DFT results

A strontium dopant on a zirconium site neighboring a niobium dopant on a zirconium site in monoclinic zirconium(IV) oxide (charge -2, spin 1/2, about C1 symmetry, nucleus: Sr with 7 O at 2.29 to 2.48 Å, part of the defect, 3.34 Å from the atom with the most spin) was studied in DD-PBE0 on HSE06 geometries (remark: the isotropic part lacks core polarization), where its isotropic ⁸⁷Sr hyperfine coupling a equals -0.29 MHz and its axial ⁸⁷Sr hyperfine coupling b (A∥ = a + 2b) equals -0.12 MHz.
Within HSE06, Sr on Hf's site next to Sr on Hf's site in HfZrO4 [Pc] (polar orthorhombic phase, Hf and Zr in alternate (001) planes, charge -1, spin 1/2, about C1 symmetry, nucleus: Sr with 8 O at 2.22 to 2.70 Å, part of the defect, 2.28 Å from the atom with the most spin) (remark: this charge is never the stable one; the isotropic part lacks core polarization) is found to have an isotropic ⁸⁷Sr hyperfine coupling a of -22.1 MHz and an axial ⁸⁷Sr hyperfine coupling b (A∥ = a + 2b) of -8.06 MHz.